r2SCAN+U with the gap of HSE06, with independent particles run on FeTiO3 (space group P-1) finished: film extinction coefficient at 248 nm = 0.78, n_film(248 nm) = 2.49
r2SCAN+rVV10 run on ZnLaCsTe3 (011) (space group No. 63) finished: surface energy per unit area = 0.39 J m-2
HSE06 run on Bi2Sr2Te5 (space group No. 164) finished: theoretical energy gap = 1.09 eV
HSE06 run on Y2O2Te (space group C2/c) finished: theoretical energy gap = 2.22 eV
r²SCAN run on BaRb4F5 (310) (space group No. 87) finished: E_vac − EF = 1.86 eV
G0W0 from r2SCAN, with spin-orbit coupling where it matters, averaged at 300 K, over all directions run on Ag2BeSnS4 (space group I-42m) finished: direction-averaged hole mass from G0W0 = 0.832 mₑ
perturbation theory (r2SCAN) run on ZnIn2TeS3 (space group P2/m) finished: ε_inf specified in the AMSET settings = 6.6
HSE06 run on Al2Ga4O9 (space group No. 12), temperature: 300 finished: phonon thermal conductivity along c at 300 K from Boltzmann transport calculations with the HSE06 hybrid functional = 15.21 W/m·K
r2SCAN+U run on copper cobaltite (CuCo2O4) (space group No. 141) finished: mass per unit volume = 6.34 g cm⁻³, E_compound − E_competing phases = 21 meV per atom
HSE06, with r2SCAN's spin-orbit correction and a shift set by hand run on In2HfS3 (space group P21/m), wavelength: 487, thickness: 500, diameter: 5, bias: 0, gap: HSE06, bands: semilocal, shift: 0.41 (remark: with an input set by hand) finished: theoretical photodiode Eg = 0.81 eV
evGW0 from r2SCAN run on InGeO3 (space group No. 162) finished: lowest direct quasiparticle bandgap at the evGW₀ level = 3.97 eV
r2SCAN+rVV10 run on Nd3NaTe4 (space group No. 194) finished: mass per unit volume = 6.15 g cm⁻³, E_compound − E_competing phases = 26 meV per atom, electronic DOS g(EF) = 0.39 per eV per atom
r2SCAN+rVV10 run on cesium tungstate (Cs2WO4) (space group No. 62), (201) surface plane finished: surface energy per unit area = 0.37 J m-2
r2SCAN+rVV10 run on Sn2Cd2SbP3 (space group No. 5) finished: largest eigenvalue of κ_lat (r2SCAN, phonon BTE, T = 300 K) = 9.25 W/m·K
r²SCAN run on Ti2Pd3 (space group Cmcm) finished: ΔEf = -0.62 eV per atom
HSE06 run on MgSr2Na4Si2N6 (space group No. 12) finished: theoretical energy gap = 2.74 eV
r²SCAN run on Ba2IrGa (space group R3m) finished: minimum plasma energy over polarizations = 1.88 eV, median-to-maximum ratio of the plasma frequencies along the three principal axes = 1, imaginary part of the interband dielectric function averaged over 800–2500 nm = 25.0
r²SCAN run on Al4Co5Ge (space group No. 166) finished: cell volume per atom = 11.5 Å3/atom
HSE06 run on PdZr3C (space group No. 63) finished: mass per unit volume = 7.40 g cm⁻³, E_compound − E_competing phases = -5 meV per atom
r2SCAN+U run on dysprosium orthoferrite (DyFeO3) (space group No. 62), (100) surface plane finished: surface energy per unit area = 1.40 J m-2
r²SCAN run on TiMo(PO4)3 (space group R3c) finished: mass per unit volume = 3.09 g cm⁻³, E_compound − E_competing phases = 24 meV per atom, crystal binding energy relative to isolated atoms = 5.69 eV per atom
r²SCAN run on Ba5B4O10F2 (space group C2/c) finished: modulus of rigidity (G) = 26 GPa, Young's modulus (Y) = 69 GPa
the Bethe-Salpeter equation for an X-ray absorption spectrum (on r2SCAN's bands) run on lanthanum titanium oxynitride (LaTiO2N) (space group No. 24) finished: BSE-calculated cross-section σ at the first peak of the nitrogen K-edge NEXAFS spectrum = 2.25 Mb
r2SCAN, for the best-conducting or the mean polarisation run on Zr4YN4 (space group No. 87) (remark: above a zero of ε1 at 3.19 eV that is too damped to count) finished: lowest plasmon energy for the most conductive or the average polarisation = 14.48 eV